| crystal | symmetry | theory | result |
|---|---|---|---|
| KAg5S3 | P-62c | r²SCAN | ⟨V_Bader⟩(K) 20.6 Å3; ⟨V_Bader⟩(Ag) 20.9 Å3; ⟨V_Bader⟩(S) 26.3 Å3 |
| Ta3Si | P42/n | r²SCAN | ⟨V_Bader⟩(Ta) 16.5 Å3; ⟨V_Bader⟩(Si) 17.6 Å3 |
| Zr4ON3F5 | P21/c | r²SCAN | ⟨V_Bader⟩(Zr) 10.3 Å3; ⟨V_Bader⟩(O) 12.2 Å3; ⟨V_Bader⟩(N) 12.9 Å3; ⟨V_Bader⟩(F) 11.4 Å3 |
| AuSb2As | Cm | r²SCAN | ⟨V_Bader⟩(Au) 24.0 Å3; ⟨V_Bader⟩(Sb) 24.7 Å3; ⟨V_Bader⟩(As) 22.9 Å3 |
| Sc4AgGa3 | P4/mmm | r²SCAN | ⟨V_Bader⟩(Sc) 12.2 Å3; ⟨V_Bader⟩(Ag) 25.6 Å3; ⟨V_Bader⟩(Ga) 25.9 Å3 |
| Ag2Cl13 | P-1 | r2SCAN+rVV10 | ⟨V_Bader⟩(Ag) 16.7 Å3; ⟨V_Bader⟩(Cl) 27.7 Å3 |
| V2Rh3Ge | Cmmm | r²SCAN | ⟨V_Bader⟩(V) 9.9 Å3; ⟨V_Bader⟩(Rh) 16.6 Å3; ⟨V_Bader⟩(Ge) 12.6 Å3 |
| K2CuCoF6 | P4/mmm | r2SCAN+U | ⟨V_Bader⟩(K) 17.5 Å3; ⟨V_Bader⟩(Cu) 8.5 Å3; ⟨V_Bader⟩(Co) 8.8 Å3; ⟨V_Bader⟩(F) 13.2 Å3 |